Computed values

We ran HISS on a (10-10)-oriented surface of NiSiTa in P-62m (film 10.6 angstroms in thickness) and found that its work function Φ is 3.71 eV. We ran HSEsol on a (100)-oriented surface of AlCaZn3 in I4mm (film 4.2 angstroms in thickness) and found that its work function Φ is 3.44 eV. We ran WC on the (100) surface of Ta3Al2 in P4/mbm (13.8 Å film) and found that its work function Φ is 4.36 eV. We ran vdW-DF3-opt2 on a (100)-oriented surface of Ni2Si2Y3 in Immm (film 10.0 angstroms in thickness) and found that its work function Φ is 3.85 eV. When the (100) surface of Au2AgIn2 in Pmmn (9.2 Å film) is calculated with WC, the work function Φ is 4.46 eV. We ran DFT (r2SCAN) on a (110)-oriented surface of Ag4AlZn5 in P4/mmm (film 5.9 angstroms in thickness) and found that its work function Φ is 4.38 eV. We ran r2SCAN+rVV10 on a (11-20)-oriented surface of Co3Ni3Pd2 in R3m (film 3.8 angstroms in thickness) and found that its work function Φ is 4.53 eV. We ran DFT-PBEsol on a (010)-oriented surface of CuSbTe in Pnma (film 8.6 angstroms in thickness) and found that its work function Φ is 4.73 eV. We ran hybrid DFT (HSE06) on a (0001)-oriented surface of BLa2Pd6 in P-3m1 (film 21.2 angstroms in thickness) and found that its work function Φ is 3.84 eV. When a (11-20)-oriented surface of AuLaSn in P6_3mc (film 9.5 angstroms in thickness) is calculated with hybrid DFT (HSE06), the work function Φ is 3.41 eV. When a (11-20)-cut slab of B4CaNb (approx. thickness 8 Å, Sr instead of the outermost Ca) is calculated with hybrid DFT (HSE06), the work function Φ is 3.07 eV. We ran DFT-PBEsol on a (11-20)-cut slab of CaGaRhSr (~11 Å thick, indexed on the ordered crystal's axes, outermost Ga replaced by Al) and found that its work function Φ is 3.12 eV. We ran DFT-PBEsol on a (100)-oriented surface of F2RuY2 in I4/mmm (film 3.5 angstroms in thickness) (remark: doubtful) and found that its work function Φ is 2.88 eV. We ran SOGGA on a (110)-oriented surface of Ag4Au4Pt in I4/mmm (film 12.1 angstroms in thickness) and found that its work function Φ is 4.81 eV. We ran DFT (r2SCAN) on a (010)-oriented surface of InPt5 in C2/m (film 8.5 angstroms in thickness) and found that its work function Φ is 5.22 eV. When a (010)-oriented surface of BiMoTi4 in C2/m (film 3.4 angstroms in thickness) is calculated with DFT (LDA), the work function Φ is 3.69 eV. When a P-on-Te substitution in a sheet of IScTe (1 out of 12) is calculated with hybrid DFT (HSE06) (remark: doubtful: the k-mesh, or the interpolation on it, may be too coarse), the work function Φ is 5.46 eV. When a (100)-oriented surface of AlAs3B2 in I-4m2 (film 8.9 angstroms in thickness) is calculated with DFT (LDA), the work function Φ is 4.92 eV. When the (110) surface of TaCu2Zn3 in P4/mmm (8.0 Å film) is calculated with hybrid DFT (HSE06), the work function Φ is 4.33 eV. We ran DFT (r2SCAN) on a (010)-oriented surface of Ga4ScZr in Imm2 (film 6.6 angstroms in thickness) and found that its work function Φ is 4.35 eV. When a (100)-cut slab of In3Zn2 (approx. thickness 11 Å, Ga instead of the outermost In) is calculated with hybrid DFT (HSE06), the work function Φ is 4.25 eV. We ran DFT-PBEsol on a (100)-oriented surface of FeRu3Sc4 in I4/mmm (film 6.7 angstroms in thickness) and found that its work function Φ is 4.23 eV. When a (111)-oriented surface of ordered W0.5Mo0.5 in Fd-3m (film 7.3 angstroms in thickness) is calculated with r2SCAN+SOC, the work function Φ is 4.29 eV. We ran PBEsol+D3(BJ) on a (10-10)-oriented surface of AsSn in P6_3/mmc (film 6.9 angstroms in thickness) and found that its work function Φ is 4.69 eV. When a (100)-oriented surface of Au3BaSi in I4mm (film 7.0 angstroms in thickness) is calculated with r2SCAN+SOC, the work function Φ is 3.50 eV. We ran DFT (r2SCAN) on a (010)-oriented surface of Ag3Ga2Zn3 in C2/m (film 8.5 angstroms in thickness) and found that its work function Φ is 4.21 eV. When a (11-20)-oriented surface of Ge2Mg4PdPt in P-6m2 (film 4.4 angstroms in thickness) is calculated with DFT (r2SCAN), the work function Φ is 3.84 eV. We ran r2SCAN+D3(BJ) on the (001) surface of CV2 in Pbcn (5.0 Å film) and found that its work function Φ is 3.58 eV. We ran DFT (LDA) on a (11-20)-oriented surface of Al3Cu3Ir2 in P3m1 (film 10.4 angstroms in thickness) and found that its work function Φ is 4.71 eV. When the (010) surface of TaCo in Cmcm (4.1 Å film) is calculated with HISS, the work function Φ is 3.70 eV. We ran optB88-vdW on a (010)-oriented surface of C2Fe2La in Fddd (film 8.5 angstroms in thickness) and found that its work function Φ is 3.01 eV. When a sheet of ZrNb2Te6 in C2/m (1 layer) is calculated with HLE17, the work function Φ is 5.90 eV.